Computed values

With r²SCAN, we obtain for tetragonal La₂Ni₄GeP₃ [P4mm] a magnetic moment of 0.0 μB per atom.
Calculations on rhombohedral magnesium indium selenide (MgIn₂Se₄) [R3̄m] with r²SCAN yield a holes' distance to the next band at their edge of 0.28 eV, an electrons' least distance to the next band, among the states near their edge of 0.92 eV, a holes' least distance to the next band, among the states near their edge of 0.00 eV, a distance from the electrons' edge to the other spin's of 0.00 eV, a distance from the holes' edge to the other spin's of 0.00 eV and a mean mass of the heavier carrier of 2.53 mₑ.
Calculations on Sb2Te [C2/c] with HSE06 yield a theoretical band gap of 0.0 eV.
With r2SCAN+rVV10, we obtain for tetragonal Tl₂ICl [P4/mmm] a density-of-states mass of the electrons of 0.35 mₑ, an electron mass in the lightest direction of 0.32 mₑ, an electron mass in the heaviest direction of 0.40 mₑ, an electrons' distance to the next band at their edge of 0.16 eV, a density-of-states mass of the holes of 0.71 mₑ and a hole mass in the lightest direction of 0.52 mₑ.